Simulation summary

With LAK on r²SCAN geometries, we obtain for an O atom (neighbours Zn at 1.98 Å (which has 2 O), Zn at 2.04 Å (4 O), Zn at 2.16 Å (4 O), In at 2.22 Å (5 O), Zn at 2.28 Å (4 O); 3.1 Å from the defect) at an O vacancy holding one H (charge 0; as H on metal; the missing O was bonded to 1 In and 3 Zn; nearest metals Zn at 1.7 Å, Zn at 2.0 Å, Zn at 2.2 Å, In at 2.7 Å and Zn at 3.2 Å) in amorphous In-Zn oxide (In:Zn = 1:5) (remark: not checked against measurements; a learned potential made the glass) an A_iso(¹⁷O) of -53.5 MHz, an oxygen-17 principal hyperfine parameter A of smallest magnitude of -43.0 MHz, an intermediate-magnitude ¹⁷O A-tensor principal component of -43.1 MHz and a largest-magnitude principal value of the ¹⁷O hyperfine tensor of -74.5 MHz.
With r²SCAN, we obtain for the Al–O complex (AlSi–ON) in sinoite (disilicon dinitride oxide) (q = 0) a Bader charge on a single N atom at 2.8 Å from the defect centre of -2.31 e, a Bader charge on a single N atom at 3.0 Å from the defect centre of -2.31 e, a Bader charge on a single O atom at 3.1 Å from the defect centre of -1.63 e, a Bader charge on a single Si atom at 3.2 Å from the defect centre of 3.13 e, a Bader charge on a single Si atom at 3.5 Å from the defect centre of 3.13 e and a mean Bader charge on 2 N atoms at 3.6 Å from the defect centre of -2.31 e.
Calculations on substitutional Ir on the Al site (IrAl) in corundum (alumina) (charge -3, spin 1/2, about C1 symmetry, nucleus: O with 3 Al at 1.80 to 1.87 Å and 1 Ir at 2.25 Å, 2.25 Å from the atom with the most spin) with HSE06 (remark: this charge is never the stable one) yield a ¹⁷O A_iso of -80.4 MHz, a ¹⁷O anisotropic hfi parameter (A∥ − a)/2 of -15.1 MHz, an integrated spin magnetization in the atom's Voronoi volume of 0.090 electrons, a PAW-sphere s spin population of the atom of 0.009 electrons and an integrated p spin density inside the atomic PAW sphere of 0.070 electrons.
Calculations on substitutional P on the Se site (PSe) in zinc selenide (spin magnetic moments of 1 and 0 μB in charge states 0 and -1, respectively) with HISS (remark: such values missed their lab check) yield an energy of the effective phonon mode at charge 0, 1D configuration coordinate for the 0/-1 transition of 16 meV, a Franck–Condon shift dFC in charge state -1, from the geometry of charge state 0 of 0.64 eV, a HR factor, q = -1, starting at the q = 0 geometry of 23, an energy of the effective phonon mode at charge -1, 1D configuration coordinate for the 0/-1 transition of 27 meV and an emission linewidth at 0 K for electron capture by the 0 charge state of 0.30 eV.
Calculations on zinc blende Zn0.67Mg0.33O with S on 8.33% of the anion sites (stress-free, one quasi-random Zn32Mg16O44S4 cell) with r²SCAN+rVV10 (remark: the same calculation in HSE06 missed its lab check) yield a calculated band gap Eg (counting any defect levels) of 1.81 eV.
Calculations on near-interface P vacancy in a pseudomorphic In0.5Ga0.5As/InP(001) heterostructure (8.2 Å inside the InP layer from interface no. 1, 4-fold In coordination) with TASK (remark: one site in one model; the same calculation in HSE06 missed its lab check) yield a (+1/-1) charge transition level above the VBM of In0.5Ga0.5As of 0.44 eV.
With RPBE//r²SCAN+rVV10, we obtain for the reaction Hf* + 4 F* + 4 HNMe2(g) → Hf vacancy + Hf(NMe2)4(g) + 4 HF(g) at a top Hf atom (originally bonded to 6 F) on HfOF2 (amorphous) (A = 1.39 nm² per surface cell) (remark: r2SCAN+rVV10 missed its lab check on which materials etch; one site of one small amorphous model) a net reaction energy per atom removed of 5.98 eV.
With HSE06 on r²SCAN geometries, we obtain for a Zn atom (bonded to 4 O; 3.36 Å from the defect) at an O vacancy (charge +2; the missing O was bonded to 2 Ga and 2 Zn; nearest metals Zn at 2.1 Å, Ga at 2.2 Å, Ga at 2.5 Å, Zn at 2.6 Å and Zn at 3.1 Å) in amorphous oxide of Ga and Zn in the atomic ratio 1:2 (remark: such values missed their lab check; a learned potential made the glass; includes a lasting rearrangement of the glass) a ⁶⁷Zn C_Q of 33.6 MHz.
With r²SCAN+rVV10, we obtain for the etch step CF3I(g) → CF3 (on 1 Ga) + I (on 1 Ga), where the CF3 is held only through its F, with no bond from its C to the surface (CF3I breaking its C-I bond) on bare GaN(10-10) (0.99 nm² cell) an iodine–carbon separation in the transition state for the bond that breaks of 3.21 Å.
With HSE06+rVV10 on r²SCAN+rVV10 geometries, we obtain for one V atom on substrate-free monolayer 1H-MoTe2 with one vacant Mo site (remark: the same calculation in r2SCAN+rVV10 missed its lab check) a binding energy at the most stable site, relative to the free atom (positive = bound) of 8.14 eV, an energy at the top of the pass-through barrier, relative to the atom far from the sheet of -2.56 eV, an energy change from an adatom on the pristine sheet to the most stable site of -6.49 eV and a ΔETS for passing through the sheet (ref. adatom on pristine sheet) of -0.92 eV.
With DD-PBE0 on HSE06 geometries, we obtain for the P–Ti complex (PSi–TiSi) in beta-silicon nitride (charge 0, spin 1/2, about C1 symmetry, nucleus: Si with 4 N at 1.67 to 1.76 Å, 2.95 Å from the atom with the most spin) (remark: the isotropic part lacks core polarization) an A_iso(²⁹Si) of -22.8 MHz and an A_dip(²⁹Si) (A∥ = A_iso + 2A_dip) of -0.88 MHz.
Calculations on an extra Zr atom in amorphous Si3N4 (mean over cells' lowest sites) with PBEsol on r²SCAN geometries (remark: not checked against measurements; a learned potential made the glass; the guest binds to a flaw of the glass in some cells) yield an E(2+/0) - E_VBM of 1.19 eV.
Calculations on Cd-doped cubic BN (F-43m) with 1.56% of the B sites substituted (1.3×10²¹ cm⁻³) (neutral dopants on a regular lattice, r2SCAN cell of the dopant-free crystal, SOC off) with LAK on r²SCAN geometries (remark: not checked against measurements; the valence band edge is ill-defined) yield a calculated mean energy of the second-lowest minority-spin in-gap impurity band relative to the VBM of 0.83 eV, a calculated lower edge of the second-lowest minority-spin impurity band in the band gap relative to the VBM of 0.74 eV, a calculated top of the second-lowest minority-spin impurity band in the gap above the valence band edge of 0.93 eV, a filling of the second-lowest minority-spin dopant-induced band in the gap of 51 %, an on-site Cd weight of the second-lowest spin-minority impurity band within the band gap of 21 % and a share of the second-lowest minority-spin intragap impurity band carried by the host atoms adjacent to the Cd dopant of 43 %.
With rev-vdW-DF2, we obtain for H migration (outward) at TaSi2(10-12) (Si termination) (H coverage 9.8 atoms/nm² (10 per cell), most weakly bound atom moving from its most stable subsurface site (depth ≤ 2.15 Å) to its most stable surface site, the rest staying adsorbed) (remark: not checked against measurements; metastable, as a structure with another adatom moved lies lower) an overall classical barrier height (ZPE excluded) of 0.24 eV, a ZPE(TS) − ZPE(IS) of -0.04 eV and an attempt frequency ν0 (T = 300 °C) of 9.4e+12 s⁻¹.
With r²SCAN+rVV10//rev-vdW-DF2, we obtain for (CH3)3CNH2* on CH2CHCH2-precovered Mo(110), 2.7 CH2CHCH2 nm⁻² (lateral cell area: 1.12 nm²) (remark: the same calculation in rev-vdW-DF2 missed its lab check on clean surfaces) a ΔE_ads (negative for stable adsorption) of -1.00 eV and an adsorption energy relative to that on the clean surface (positive = destabilized) of 0.48 eV.
Calculations on an O atom (bonded to 4 In; 3.54 Å from the defect) at an O vacancy with one H 3.4 Å away (charge -1; as H on metal; the missing O was bonded to 3 In and 1 Zn; the metals nearest to the vacant site are In at 1.7 Å, In at 2.0 Å, In at 2.4 Å, In at 2.5 Å and Zn at 3.7 Å) in amorphous oxide of In and Zn in the atomic ratio 5:1 with r²SCAN (remark: not checked against measurements; a learned potential made the glass; the structure isn't a minimum in HSE06; it may ionize in a larger cell; metals trap two of the electrons, and in HSE06 such forms are almost never as stable as charge +1; without the cell's charged background, about 0.2 eV higher per unit of positive charge; with the core hole its sign may differ) yield an initial-state contribution to the O 1s binding energy shift from the average over O atoms in the defect-free film of 0.01 eV and an initial-state chemical shift of the O 1s XPS binding energy from the same atom's defect-free value of 0.05 eV.